DFT results

UBiBa2S6 (C2/m); r2SCAN+rVV10; effective mass of electrons along the crystallographic b axis: 1.3 m0; electron mass parallel to the a-axis: 1.6 m0; conduction-band effective mass normal to the (001) plane: 26 m0
HfSrN2 (P4/nmm); r2SCAN; m_h (∥ ab): 0.48 m0; effective mass of holes in the c direction: 10 m0
ZrScCuSe4 (Imma); r2SCAN; optical dielectric constant (real part, 633 nm): 13; imaginary part of the dielectric constant at a wavelength of 633 nm: 13
NiCrSrAs2 (I-4m2); r2SCAN; Im ε_inter at ħω = 0.5 eV: 20; Im ε_inter at ħω = 0.75 eV: 10; Im ε_inter at ħω = 1 eV: 11; Im ε_inter at ħω = 1.25 eV: 12; Im ε_inter at ħω = 1.5 eV: 11; Im ε_inter at ħω = 2 eV: 11